DFT results

Crystal	Symmetry	Functional	E_form [eV/atom]
Ti2AlN MAX phase	-	r2SCAN	-1.30
MgSnZn2Te4	I-4	HSE06	-0.51